Computed values

* threefold-coordinated Si with two C and one N neighbours and an unpaired dangling bond, near the nitrided SiO2/4H-SiC(11-20) interface, 0.6 Å into the 4H-SiC from interface 1, total charge 0, reaction: Si-H + HF → Si-F + H2: RPBE + transition-state theory with a kT/h prefactor (remark: one path at one site in one model; not checked against measurements) lg(kf/s⁻¹), ZPE-corrected, at 125 °C 0.5, lg(kf/s⁻¹), ZPE-corrected, at 400 °C 5.8
* polar o-ZrO2 with 6.25% of the cations replaced by Pb and 3.12% of the O sites left vacant as compensation, at zero stress, single quasirandom Zr30Pb2O62 supercell without domain walls, tensor axes: 1 long axis, 3 along P (P = 0 in fluorite): HSE06 (remark: not checked against measurements) C44 82 GPa, C55 71 GPa, C66 98 GPa
* the gas-phase dissociative ionization e⁻ + TiF3(NH2) → TiF3 + NH2⁺ + 2 e⁻: r2SCAN-D4//ωB97X-D3(BJ) (remark: not checked against measurements) thermochemical onset at 0 K 14.74 eV
* amorphous SiO2 with 1.4 free OH per nm², etch step (*O)3Si(OH) + HF(g) → (*O)2SiF(OH) + *OH (HF breaking the Si-O back bond, with a neighbouring group of the surface as the proton's relay), at the Si that starts bonded to O at 1.62, O at 1.63, O at 1.65 and O at 1.66 Å, whose 1.63 Å bond breaks, 1.45 nm² cell: r2SCAN+rVV10 (remark: one patch of a glass that a learned potential made; one site of one small amorphous model; the surface is metastable, as it has a lower form) slab HOMO energy vs. vacuum before the reaction step -8.00 eV, energy of the lowest unoccupied state of the initial slab, referenced to vacuum -2.21 eV
* W-doped Cu(100) (one substitutional dopant, site 5.4 Å below the surface): BEEF-vdW on rescaled rev-vdW-DF2 geometries (remark: the same calculation in rev-vdW-DF2 missed its lab check on pure metals) energy to replace one copper atom with tungsten using the elemental solids as reservoirs 2.13 eV
* AlCl2F(ads) → AlCl2(ads) + F(ads) on CoAl(110) with mixed Al/Co termination: r2SCAN+rVV10//rev-vdW-DF2 (remark: this method puts whole depositions too far uphill; the slab's lower magnetic state isn't used) ΔE of reaction with adsorbates at infinite separation 0.52 eV
* Te diffusion along the Σ5 (210)[001] symmetric tilt grain boundary in fcc Ag: r²SCAN (remark: this method missed its lab check) Q = E_f + Em along [1-20] (E_f = 0 if no defect must form) 0.76 eV
* Si36O75H6 model of amorphous SiO2 with a 1:6 OH-to-Si ratio, reaction Si-OH + HCl → Si-Cl + H2O of one molecule with one Si-OH bond, at one 1.62 Å bond picked for a low transition state, with the attacked Si bonded to 4 O, and the leaving O to 1 H and 1 Si at an angle of 118° to the bond, in the product: r2SCAN+rVV10 (remark: the glass is a bond-switching model) Si–Cl_mol distance at the attacked Si 2.03 Å
* initially bare GaAs(110), after adsorbing 17.7 Cl per nm², reaction HCl(g) → Cl(surface) + 1/2 H2(g), 1.35 nm² cell: r2SCAN+rVV10 (remark: this method missed its lab check on metals; a rebuilt layer, which a real surface needn't reach) mean energy change of the reaction on going from zero to this coverage -0.54 eV
* adsorbate-free Ru (0001) facet, surface Ru atom (bonded to H and 9 Ru, and to S of the adsorbate; 0.1 Å above the adsorbate-free surface's top heavy atom; one of 2 alike) beside reacted H2S (split into S (on Ru) and 2 × H (on Ru)), areal coverage of 0.99 per square nanometer: PBEsol ΔSCF on r2SCAN+rVV10 geometries (remark: other products may be lower) Ru 3d5/2 BE (vs. EF, one-point calibration to experiment) 279.79 eV, Ru 3d5/2 relative binding energy (substrate line set to zero) -0.20 eV
* the gas-phase dissociation IrCl(CO)⁻ → Ir(CO)⁻ + Cl: ωB97M-V//ωB97X-D3(BJ) (remark: not checked against measurements; unsure, as CCSD(T) disagrees; includes a large, rough spin-orbit shift) reaction energy for dissociation at 0 K 5.76 eV
* the aqueous half-reaction [SnF4(OH)2]²⁻ + 2 H⁺ + 2 e⁻ ⇌ [SnF4]²⁻ + 2 H2O: ωB97M-V/SMD//B3LYP-D4 with 12 explicit outer waters plus a DLPNO-CCSD(T) correction found without them (remark: the method's mean absolute error on like measurements is 0.09 V) E⁰ vs. standard hydrogen electrode -0.04 V
* the reaction SiClOH* → OH* + SiCl* on Si-terminated tetragonal WSi2(112): harmonic transition-state theory on r2SCAN+rVV10//rev-vdW-DF2 (remark: the same calculation in rev-vdW-DF2 missed its lab check on barriers) base-10 logarithm of the forward reaction rate constant in s⁻¹ at 200 °C 7.7, base-10 logarithm of the forward reaction rate constant in s⁻¹ at 300 °C 8.5, base-10 logarithm of the forward reaction rate constant in s⁻¹ at 400 °C 9.1
* gas-phase oxidative addition MoCp(CO)(NO) + SiH2Cl2 → MoH(SiHCl2)Cp(CO)(NO): ωB97M-V//ωB97X-D3(BJ) (ωB97X-V for some structures) (remark: this method missed its lab check on transition metals' reaction enthalpies; the bond is only partly broken in the product) ΔHr(T = 298 K) -175.7 kJ mol⁻¹, Gibbs free energy of reaction at 100 °C and 1 bar -105.6 kJ mol⁻¹, Gibbs free energy of reaction at 200 °C and 1 bar -86.0 kJ mol⁻¹, Gibbs free energy of reaction at 300 °C and 1 bar -66.6 kJ mol⁻¹, Gibbs free energy of reaction at 400 °C and 1 bar -47.2 kJ mol⁻¹
* Re3Ge7 (space group Cmcm), r2SCAN structure, axes a < b < c: r2SCAN + Boltzmann transport with a constant mean free path (remark: this method missed its lab check; so anisotropic that a polycrystal's value can lie far from the mean) ordinary RH at 295 K (H ∥ a, low-field limit, negative if electron-like) -39.5 ×10⁻¹⁰ m³/C, ordinary Hall effect (OHE) coefficient in a weak b-axis magnetic field at 295 K (negative for electrons) -5.71 ×10⁻¹⁰ m³/C, ordinary part of the weak-field Hall coefficient at 295 K for H//c (RH < 0 if electron-like) -2.66 ×10⁻¹⁰ m³/C, ordinary ⟨RH⟩ (295 K, B → 0, orientation average) -16.0 ×10⁻¹⁰ m³/C
* P-doped 2H-MoS2 (P63/mmc) with 2.08% of S sites substituted (7.7×10²⁰ cm⁻³), neutral dopants periodically arranged in the layered bulk, cell fixed to the undoped r2SCAN+rVV10 one, spin-orbit interaction omitted: TASK on r2SCAN+rVV10 geometries (remark: not checked against measurements) no. of itinerant holes per dopant atom 1